Calculated properties

Within a collision-limit estimate on r2SCAN-D4//PBE0-D3(BJ), the gas-phase reaction W(CO)5(PMe3) → W(CO)4(PMe3) + CO (remark: not checked against measurements) is found to have a log10 of the upper limit to the high-pressure-limit rate constant (s⁻¹) at 200 °C of -4.9, a log10 of the upper limit to the high-pressure-limit rate constant (s⁻¹) at 300 °C of -0.9 and a log10 of the upper limit to the high-pressure-limit rate constant (s⁻¹) at 400 °C of 1.9.